Formula  Case  Theory  Remark  Result
elementary step TiCl2* → TiCl* + Cl* at the N/Ti-terminated (100) surface of TiN  -  rev-vdW-DF2  this method puts whole depositions too far uphill  reaction energy at infinite separation of the adsorbed species 1.50 eV
gas-phase ion-pair formation e⁻ + ZnEt(iPr) → Zn(iPr)⁺ + C2H5⁻ + e⁻  -  PBE0-D3(BJ)//ωB97X-D3(BJ)  not checked against measurements  thermochemical threshold E_th(0 K) 9.72 eV
Mn substituting for Al at the Σ3 (112)[1-10] symmetric tilt grain boundary in RhAl with the CsCl structure  lowest-energy site, one solute atom per 0.87 nm²  r²SCAN  -  distance between the manganese solute and its closest aluminum neighbor 2.60 Å; distance between the manganese solute and its closest rhodium neighbor 2.62 Å; QTAIM charge of the Mn solute 0.72 e; Hirshfeld magnetic moment of the Mn solute 3.90 μ_B; Voronoi volume of the Mn solute 14.2 Å3
reaction Ti(N(CH3)2)4* → Ti(N(CH3)2)3* + N(CH3)2* on Si-terminated C54-TiSi2(111) precovered with 8.8 Cl per nm²  in-plane cell area 1.82 nm²  rev-vdW-DF2  this method missed its lab check on clean surfaces' barriers; the surface itself rearranges; an adsorbed state may be short-lived; only a state on top of the layer, and a chemisorbed one may have been missed; the layer rearranges into a higher form than its reference, and a lower one may exist; may include a further rebuilding of the surface; only an estimate, as no saddle converged  barrier height from the adsorbed reactant to the transition state 0.76 eV
bare Ru(0001)  ordered monolayer of the phosphonic acid C11H25O3P (R-PO(OH)2 → RPO3H* + ½ H2, R = undecyl), 3.97 molecules per nm², 1 per cell  rev-vdW-DF2  this kind of calculation missed its lab check; such tilts were far too large  angle between the chain axis and the surface normal 46 °
hydroxylated (-111) surface of monoclinic HfO2 with 2.3 terminal and 2.3 bridging OH groups per nm²  C atom (in C8H25N4Sn; bonded to 3 H and N; one of 8 alike) of reacted Sn(NMe2)4 (turned into C8H25N4Sn (with H from the slab, on Hf and O)), coverage 0.76 × 10¹⁴ cm⁻²  HSE06 ΔSCF on r2SCAN+rVV10 geometries  not checked against measurements; other products may be lower  carbon 1s binding energy minus that of carbon bonded to 3 hydrogen atoms and one nitrogen atom in gaseous Sn(NMe2)4 -0.36 eV
the gas-phase reaction Ge2H6 + HF → GeH2(GeH3)F + H2  -  ωB97M-V//PBE0-D3(BJ)  -  enthalpy of reaction at 298 K -36.1 kJ/mol; Δ_rG (298 K, 1 bar) -34 kJ/mol; Δ_rG (500 K, 1 bar) -33 kJ/mol; Δ_rG (700 K, 1 bar) -32 kJ/mol
rutile TiO2 codoped with 1 N_O and 1 F_O per 8 f.u.  lowest in energy of the arrangements tried, relaxed to σ_ij = 0, Cm space group, indexed on the ideal rutile cell with a ≤ b  LDA  not checked against measurements; undoped rutile TiO2 comes out much too soft; includes local shifts around the defects  mean Ti polar displacement ⟨u_a⟩ 0.009 Å; mean polar off-centring of titanium along the b axis 0.009 Å; mean Ti polar displacement ⟨u_c⟩ 0.022 Å; P_ion (formal charges) 5.4 μC cm⁻²